* a-InGaZnO4, O atom (bonded to 1 In, 1 Ga and 1 Zn; 3.03 Å from the defect) at an O vacancy holding one H (charge -1; as H on metal; the missing O was bonded to 2 In, 1 Ga and 1 Zn; nearest metals In at 2.1 Å, Ga at 2.1 Å, Zn at 2.2 Å, In at 2.3 Å and Zn at 3.3 Å): LAK on r²SCAN geometries (remark: such values missed their lab check; a learned potential made the glass; it may ionize in a larger cell; metals trap two of the electrons, and in HSE06 such forms are almost never as stable as charge +1) NQCC C_Q for ¹⁷O 4.07 MHz
* a-InGaZnO (In:Ga:Zn = 3:1:1), O atom (bonded to 2 In and 1 Ga at 1.81 to 2.14 Å), undefected host, quenched structure no. 3: r2SCAN meta-GGA (remark: such values missed their lab check; a learned potential made the glass) NQCC C_Q for ¹⁷O 5.02 MHz, electric field gradient asymmetry parameter 0.55
* a-InGaZnO (In:Ga:Zn = 2:3:1), O atom (bonded to 1 In, 1 Ga and 1 Zn; 2.86 Å from the defect) at an O vacancy holding two H (charge +2; as one H on metal and a hydroxyl; the missing O was bonded to 2 In, 1 Ga and 1 Zn; nearest metals Ga at 1.8 Å, In at 2.2 Å, Zn at 2.5 Å, In at 2.5 Å and In at 3.6 Å): r2SCAN meta-GGA (remark: such values missed their lab check; a learned potential made the glass) NQCC C_Q for ¹⁷O 5.16 MHz, electric field gradient asymmetry parameter 0.64
* amorphous In-Ga-Zn oxide (In:Ga:Zn = 5:1:6), O atom (bonded to 4 Zn at 1.89 to 2.14 Å), defect-free, quenched sample 1: LAK on r²SCAN geometries (remark: such values missed their lab check; a learned potential made the glass) NQCC C_Q for ¹⁷O -2.71 MHz
* a-Ga2O3, O atom (bonded to 3 Ga; 2.75 Å from the defect) at interstitial H (charge +1; as a hydroxyl; nearest metals Ga at 2.4 Å, Ga at 2.5 Å, Ga at 3.0 Å, Ga at 3.3 Å and Ga at 3.4 Å): HSE06 on r²SCAN geometries (remark: such values missed their lab check; a learned potential made the glass; the sign means little, as η is near 1) NQCC C_Q for ¹⁷O -5.06 MHz
* a-InGaZnO (In:Ga:Zn = 2:1:2), O atom (bonded to 2 In and 1 Zn at 1.90 to 2.22 Å), undefected host, quenched structure no. 4: r²SCAN with semicore states (remark: such values missed their lab check; a learned potential made the glass; the sign means little, as η is near 1) NQCC C_Q for ¹⁷O 5.49 MHz
* amorphous In-Ga-Zn oxide (In:Ga:Zn = 2:1:3), O atom (bonded to 2 In and 2 Zn; to 1 In and 3 Zn without the defect; 2.83 Å from the defect) at interstitial H (charge -1; as a hydroxyl; nearest metals Zn at 2.3 Å, Zn at 2.4 Å, Zn at 2.5 Å, In at 2.5 Å and Zn at 2.7 Å): LAK on r²SCAN geometries (remark: such values missed their lab check; a learned potential made the glass; it may ionize in a larger cell; metals trap two of the electrons, and in HSE06 such forms are almost never as stable as charge +1; includes a lasting rearrangement of the glass) NQCC C_Q for ¹⁷O -2.50 MHz
* a-InGaZnO (In:Ga:Zn = 3:1:2), O atom (bonded to 3 In and 1 Zn at 1.94 to 2.25 Å), undefected host, quenched structure no. 4: r²SCAN with semicore states (remark: such values missed their lab check; a learned potential made the glass) NQCC C_Q for ¹⁷O 1.36 MHz
* amorphous In2O3, O atom (bonded to 4 In at 2.11 to 2.37 Å) (the higher in coupling of 2 such), defect-free, quenched sample 1: r²SCAN with semicore states (remark: such values missed their lab check; a learned potential made the glass) NQCC C_Q for ¹⁷O 1.57 MHz
* amorphous In-Zn mixed oxide with a molar In-to-Zn ratio of 5:1, O atom (bonded to 3 In and 1 Zn; 3.12 Å from the defect) at an O vacancy holding two H (charge +2; as one H on metal and a hydroxyl; the missing O was bonded to 4 In and 1 Zn; nearest metals Zn at 2.0 Å, In at 2.3 Å, In at 2.6 Å, In at 2.7 Å and In at 2.8 Å): r2SCAN meta-GGA (remark: such values missed their lab check; a learned potential made the glass) NQCC C_Q for ¹⁷O 1.84 MHz, electric field gradient asymmetry parameter 0.80
* a-InGaZnO (In:Ga:Zn = 4:2:3), O atom (bonded to 2 In and 1 Ga at 1.88 to 2.22 Å), undefected host, quenched structure no. 3: r2SCAN meta-GGA (remark: such values missed their lab check; a learned potential made the glass) NQCC C_Q for ¹⁷O 2.80 MHz, electric field gradient asymmetry parameter 0.80
* a-InGaZnO (In:Ga:Zn = 1:1:2), O atom (bonded to 1 Ga and 2 Zn; to 1 Ga and 3 Zn without the defect; 2.92 Å from the defect) at an O vacancy (charge 0; the missing O was bonded to 1 In and 2 Zn; nearest metals In at 1.8 Å, Zn at 1.8 Å, Zn at 2.2 Å, Zn at 2.8 Å and In at 3.4 Å): r2SCAN meta-GGA (remark: such values missed their lab check; a learned potential made the glass) NQCC C_Q for ¹⁷O 3.10 MHz, electric field gradient asymmetry parameter 0.72
* amorphous In-Ga mixed oxide with a molar In-to-Ga ratio of 1:1, O atom (bonded to 3 In and 1 Ga at 1.87 to 2.26 Å), undefected host, quenched structure no. 3: LAK on r²SCAN geometries (remark: such values missed their lab check; a learned potential made the glass) NQCC C_Q for ¹⁷O -2.17 MHz
* amorphous In-Ga-Zn oxide (In:Ga:Zn = 5:1:3), O atom (bonded to 2 In and 2 Zn; 2.82 Å from the defect) at interstitial H (charge -1; as H on metal; nearest metals Zn at 1.6 Å, Zn at 1.7 Å, Zn at 2.9 Å, In at 2.9 Å and Ga at 3.0 Å): LAK on r²SCAN geometries (remark: such values missed their lab check; a learned potential made the glass; usually not the lowest form at this charge) NQCC C_Q for ¹⁷O -2.17 MHz
* amorphous Ga-Zn mixed oxide with a molar Ga-to-Zn ratio of 1:1, O atom (bonded to 2 Ga and 1 Zn; 2.57 Å from the defect) at an O vacancy (charge 0; the missing O was bonded to 2 Ga and 2 Zn; nearest metals Zn at 1.7 Å, Ga at 1.8 Å, Ga at 1.8 Å, Zn at 2.6 Å and Zn at 3.1 Å): HSE06 on r²SCAN geometries (remark: such values missed their lab check; a learned potential made the glass) NQCC C_Q for ¹⁷O 6.14 MHz
* amorphous In-Zn mixed oxide with a molar In-to-Zn ratio of 2:1, O atom (bonded to 3 In and 1 Zn; 2.68 Å from the defect) at an O vacancy holding one H (charge -1; as H on metal; the missing O was bonded to 3 In and 1 Zn; nearest metals In at 1.8 Å, In at 2.0 Å, Zn at 2.1 Å, In at 3.2 Å and In at 3.4 Å): HSE06 on r²SCAN geometries (remark: such values missed their lab check; a learned potential made the glass; it may ionize in a larger cell; metals trap two of the electrons, and in HSE06 such forms are almost never as stable as charge +1; includes a lasting rearrangement of the glass) NQCC C_Q for ¹⁷O -1.42 MHz